When the reaction Hf(NH2)(HF)F3* → Hf(NH2)F3* + HF* on Hf/N-terminated HfN(100) is calculated with rev-vdW-DF2 (remark: freeing the products takes more than this barrier; a reactant or product has no intact minimum), the Hf-F bond length in the transition state (breaking bond) is 3.64 Å, the rigid-slab imaginary frequency at the first-order saddle point, given as a positive number is 37 1/cm, the net atomic Bader charges summed over the adsorbate in the transition state is -0.70 e and the zero-point energy correction to the forward activation energy is 0.00 eV.